Within PBEsol on rescaled r2SCAN geometries, interstitial C in Ru2Al3 [I4/mmm] (most stable site, C next to 2 Al and 4 Ru, C taken from diamond) (remark: not checked against measurements) is found to have a heat of solution without zero-point correction of 1.61 eV.
Ni on B's site in HfB2 [P6/mmm] was studied in RPBE on r2SCAN geometries (remark: not checked against measurements; may not be converged with the cell's size), where its Ni impurity formation energy, referenced to bulk Ni and bulk B equals 1.82 eV.
Cl trapped at a vacancy of W in WN [Pm-3m] (Cl in V_W (3 W, 7 N nearby), displaced host N, solution energy with vacancy formation, μ_Cl from Cl2(g), μ_W = elemental W) was studied in RPBE on rescaled r2SCAN geometries (remark: not checked against measurements), where its heat of solution without zero-point correction equals 3.42 eV and its impurity solution energy after r2SCAN zero-point correction equals 3.47 eV.
K replacing Al in PtAl2 [Fm-3m] (Δμi ≤ 0 and vacancy E_f ≥ 0 as the only bounds on the rich limits, no limits from other compounds) was studied in PBEsol on r2SCAN geometries (remark: not checked against measurements), where its defect formation energy of dissolved K, Pt-rich chemical potentials, bulk K reference equals 2.43 eV and its defect formation energy of dissolved K, Al-rich chemical potentials, bulk K reference equals 3.73 eV.
Within DD-PBE0 on r2SCAN geometries, an added Mn atom in a-SiCN:H (H content 39 at.%) (total charge +1, EF halfway between the band edges, sample mean over cells with the metal at each cell's lowest-energy site) (remark: not checked against measurements; the glass is a bond-switching model) is found to have a solution energy relative to a free manganese atom of -0.46 eV.
Within RPBE on r2SCAN geometries, In replacing N in HfN [Fm-3m] (Δμi ≤ 0 and vacancy E_f ≥ 0 as the only bounds on the rich limits, no limits from other compounds) (remark: not checked against measurements) is found to have a defect formation energy of dissolved In, Hf-rich chemical potentials, bulk In reference of 7.70 eV and a defect formation energy of dissolved In, N-rich chemical potentials, bulk In reference of 8.47 eV.
Mn interstitial in a-HfSiO4 (total charge +1, EF halfway between the band edges, sample mean over cells with the metal at each cell's lowest-energy site) was studied in PBEsol on r2SCAN geometries (remark: not checked against measurements; a learned potential made the glass; charge or spin leaves the guest in some cells), where its E_sol (ref. bulk Mn) equals 1.37 eV and its solution energy relative to a free manganese atom equals -3.19 eV.
Within RPBE on r2SCAN geometries, Y replacing Al in ScAl [Pm-3m] (remark: not checked against measurements) is found to have an Y impurity formation energy, referenced to bulk Y and bulk Al of 1.56 eV.
Within rev-vdW-DF2 on r2SCAN+rVV10 geometries, one Xe atom in regular-density glassy SiO2 (structure created by bond switching) (most stable site in a single supercell, center 3.22 Å from the nearest unperturbed host atom, shortest guest–host distance d(Xe–O) = 3.30 Å) (remark: not checked against measurements; the glass is a bond-switching model) is found to have a solution energy E_sol (gas-phase reference, negative = bound) of -0.16 eV.
Within RPBE on r2SCAN geometries, Ru replacing Au in AuAl2 [Fm-3m] (Δμi ≤ 0 and vacancy E_f ≥ 0 as the only bounds on the rich limits, no limits from other compounds) (remark: not checked against measurements) is found to have a defect formation energy of dissolved Ru, Au-rich chemical potentials, bulk Ru reference of 0.03 eV and a defect formation energy of dissolved Ru, Al-rich chemical potentials, bulk Ru reference of -1.22 eV.
V on Ir's site in IrO2 [P42/mnm] was studied in r2SCAN meta-GGA (remark: not checked against measurements), where its V impurity formation energy, referenced to bulk V and bulk Ir equals -5.02 eV.
Within PBEsol on r2SCAN geometries, Hf interstitial in a-Si3N4 (total charge +3, EF halfway between the band edges, sample mean over cells with the metal at each cell's lowest-energy site) (remark: not checked against measurements; a learned potential made the glass; the guest binds to a flaw of the glass in some cells; charge or spin leaves the guest in some cells) is found to have an E_sol (ref. bulk Hf) of 1.60 eV and a solution energy relative to a free hafnium atom of -5.46 eV.